| formula | space group | case | functional | remark | conduction band minimum below the vacuum level [eV] | measured |
|---|---|---|---|---|---|---|
| B4CO4 | - | (110) surface slab, about 12 Å thick (on the ordered crystal's own axes), with Se for the outermost O | r2SCAN meta-GGA | - | 3.63 | - |
| TiMoGe4 | F222 | (110) facet, 8.5 Å film | r2SCAN meta-GGA | - | 4.22 | - |
| Ge3AsP2 | C2/m | sheet, 1 layer | sX-LDA | - | 3.94 | - |
| cerium fluorosulfide | P4/nmm | (001) facet, 13.8 Å film | HSE06 hybrid DFT | doubtful | 4.98 | - |
| Cs4HgP2 | R-3m | (11-20) surface, 9.2 Å film | vdW-DF3-opt2 | - | 2.49 | - |
| KAuCl2 | C2/m | (010) facet, 14.8 Å film | mBEEF | - | 2.54 | - |
| Cs2AuCuSe2 | C2/m | (010) surface, 8.1 Å film | r2SCAN meta-GGA | - | 2.37 | - |
| FrTl2Cl3 | I4/mmm | (100) facet, 9.4 Å film | r2SCAN meta-GGA | - | 1.64 | - |
| ytterbium pyrosilicate | - | (110) surface slab, about 11 Å thick, with Se for the outermost O | DFT (PBEsol) | 4f levels left out | 3.26 | - |
| HfSeHBr | - | neutral vacancy on the Se sublattice (V_Se) in a sheet, 36-atom cell | EV93 | doubtful | 3.61 | - |
| Ca2NbN3 | C2/c | (001) surface, 7.9 Å film | DFT (PBEsol) | - | 1.88 | - |
| Ga2AlP2Sb | Cm | (010) facet, 8.0 Å film | DFT-LDA | - | 4.23 | - |
| In2Al3P5 | C2 | (100) facet, 13.3 Å film | HSEsol | - | 3.42 | - |
| As2S2Se | P21/c | sheet, 2 layers | HSE06+D3 | - | 3.60 | - |
| TaOI2 | C2/m | 2D sheet, 2 layers | mTASK | - | 3.57 | - |
| ScGa2AlO6 | C2/c | (001) facet, 10.3 Å film | BEEF-vdW | - | 4.18 | - |
| VCdI4 | C2/m | 2D sheet, 1 layer | HSE12s | - | 3.88 | - |
| HgGaSbTe | R3m | (11-20) facet, 11.1 Å film | r2SCAN meta-GGA | - | 4.08 | - |
| GaAlS3 | - | 2D sheet | r²SCAN+D3(BJ) | - | 3.65 | - |
| Cu2CdSiS4 | I-42m | (100) facet, 13.5 Å film | r2SCAN meta-GGA | - | 5.09 | - |
| CoPbO6At | P312 | (11-20) facet, 5.2 Å film | r²SCAN+rVV10 | - | 5.52 | - |
| HfZr3S8 | R-3m | 2D sheet, 2 layers | HSE12 | - | 5.10 | - |
| aluminium nitride | P42/mnm | (110) facet, 9.4 Å film | AM05 | - | 3.23 | AlN (wurtzite, P63mc): electron affinity = 1.9 eV (298 K) |
| ZnSbI | Cmcm | 2D sheet, 2 layers | HSE12+SOC | - | 3.80 | - |
| Hf4ZrS4Se6 | Cm | 2D sheet, 2 layers | r²SCAN+rVV10+SOC | - | 5.13 | - |
| InAlSe2 | P-1 | (110) facet, 14.1 Å film | HSE06 hybrid DFT | - | 3.78 | - |
| Sb2AsSe2 | C2/m | sheet, 1 layer | PBEsol+D3(BJ) | - | 3.42 | - |
| Hg3STe2 | Imm2 | (100) surface, 11.2 Å film | vdW-DF-cx | - | 4.72 | - |
| PtSSe | Cm | 2D sheet, 1 layer | r2SCAN meta-GGA | doubtful | 4.82 | - |
| zinc tungsten oxide | P21/c | (010) facet, 9.3 Å film | GAM | - | 4.27 | - |
| In2SSe2 | C2/m | 2D sheet, 1 layer | TM | - | 4.40 | - |
| HgP2 | Pna21 | (100) surface, 4.9 Å film | HSE06 hybrid DFT | - | 3.32 | - |